| Crystal | System | Method | Remark | Result |
|---|---|---|---|---|
| a-InGaZnO₄ at a low density of 4.75 g/cm³ | O atom (bonded to 2 In, 1 Ga and 1 Zn at 2.02 to 2.30 Å), defect-free, melt-quenched sample 6 | HSE06 on r2SCAN geometries | such values missed their lab check; a learned potential made the glass; the sign means little, as η is near 1 | quadrupole coupling C_Q of ¹⁷O -2.68 MHz |
| Cu native-oxide surrogate, Cu₂O(100) with 5.6 bridging OH per square nanometer | reaction O-H* + CoCp2 → O-Co(C5H5)* + CpH (CoCp2 = bis(cyclopentadienyl)cobalt), surface cell area 1.43 nm² | rev-vdW-DF2//r2SCAN+rVV10 | not checked against measurements; its electronic state is in doubt | reaction energy (from the separated reactants to the separated products) 0.84 eV; desorption energy of the gaseous product 0.73 eV |